Computed values

Compound; Case; Method; Result
the fifth transition state in the aqueous cleavage of the Si-N bond of Si(NH2)F2-NHSiH3 (a cluster model of silicon nitride) by F⁻; "3 further explicit waters, etchant at 1 mol/L, associative path; at this point: H transfer"; ωB97M-V/SMD//B3LYP-D4; "Si-N Wiberg bond order (bond to the leaving group) 0.50; intrinsic atomic orbital charge on the central Si 1.90 e; intrinsic atomic orbital charge on the leaving N -1.03 e"
isolated C⁰–Zn⁰ atom pair; lowest electronic state found, spin-unrestricted; scalar-relativistic r2SCAN; "net number of unpaired spins (0.4 Å apart) 0.00; net number of unpaired spins (0.45 Å apart) 2; net number of unpaired spins (0.5 Å apart) 2; net number of unpaired spins (0.6 Å apart) 2; net number of unpaired spins (0.7 Å apart) 2; net number of unpaired spins (0.8 Å apart) 2"